Calculated properties

Crystal	Case	Functional	Remark	Average H–C ICOHP of added H bonded to 1 C [eV]	Average H–C ICOBI of added H atoms coordinated to 1 C
4H-SiC(0001), with one H on each top Si atom, after adsorbing 3.1 HCl per nm²	0.98 nm² cell	r2SCAN+rVV10	a rebuilt layer, which a real surface needn't reach; from a provisional projection; on the hexagonally stacked one of this polytype's two terraces	-8.13	0.93
initially bare diamond(100), with symmetric dimers (2×1), after adsorbing 1.0 HF per nm²	1.01 nm² cell	r2SCAN+rVV10	from a provisional projection; r2SCAN+rVV10's magnetism here may be an artefact	-8.30	0.90